Simulation summary

Within ωB97M-V//ωB97X-D3(BJ), the gas-phase dissociative ionization e⁻ + PO2F → PO2 + F⁺ + 2 e⁻ (remark: not checked against measurements) is found to have a 0 K thermochemical threshold energy of 22.58 eV. the I-loss channel forming GeBrI2⁻ in DEA to gaseous GeBrI3 was studied in CCSD(T)//ωB97X-D3(BJ) (remark: not checked against measurements), where its 0 K thermochemical threshold energy equals -1.49 eV.